Compound	Symmetry	System	Theory	Remark	Result
monoclinic BrHIn	C2/m, #12	(110) facet, t_film = 12.7 Å	DFT-LDA	doubtful: it includes the strain energy of another functional's geometry	surface energy σ 0.2 J/m2
SbS2	C2/m	sheet, 2 layers	DFT-LDA	doubtful	ionization potential 5.4 eV
cubic Rh3V	Pm-3m, #221	Nb_V, 1 of 8 replaced	DFT (PBEsol)	-	substitutional energy -0.5 eV
orthorhombic Si6TiV2	C222, #21	neutral Vac_V, 36-atom simulation cell	HSE06 hybrid DFT	-	electronic DOS in a window of about ±0.4 eV centered on the Fermi energy 0.275 states/eV per atom
ScTi2N2	Immm	(010) surface, 8.2 Å film	HSE06 hybrid DFT	-	work function Φ 2.9 eV
tetragonal Al2FeMgRh4	P4/mmm, #123	neutral V_Fe, 32-atom simulation cell	DFT (PBEsol)	-	electronic DOS in a window of about ±0.4 eV centered on the Fermi energy 0.438 states/eV per atom; spin polarization near EF 7.71 %; cell spin magnetic moment 12.38 μ_B; largest atomic spin magnetic moment 3.180 μ_B
D024 Pd3Ti	-	Ru_Ti (site 1 of 2), 1 of 12 replaced	MACE-MPA-0 (machine-learned potential)	-	substitutional energy 3.2 eV
hexagonal AgGaSc	P-6m2, #187	neutral H_i, 36-atom simulation cell, with respect to the elemental phases	r2SCAN-L	doubtful: it includes the strain energy of another functional's geometry	E_form 0.1 eV
monoclinic Al2GaInP2Sb2	Cm, #8	-	r2SCAN meta-GGA	-	density 4.373 g cm⁻³; average nearest-neighbor distance 2.506 Å; a 15.46 Å; unit cell dimension b 4.160 Å; c 7.235 Å; β angle of the conventional unit cell 117.4 deg
ordered Hf0.8Ti0.2C	-	film with its surfaces parallel to the (100) planes, slab thickness ca. 7 Å, Miller indices {310} referred to the underlying cubic lattice	DFT (PBEsol)	-	electronic DOS in a window of about ±0.2 eV centered on the Fermi energy 0.125 states/eV per atom
KH	Fm-3m	Rb substituting for K, 1 in 16	PBE0@PBE	-	calculated max. energy gap near EF 5.128 eV; calculated occupied-unoccupied gap 5.128 eV
tetragonal Cu6Ge2Y	P4/mmm, #123	Ga_Ge, 1 of 8 replaced	r2SCAN meta-GGA	-	substitutional energy -0.1 eV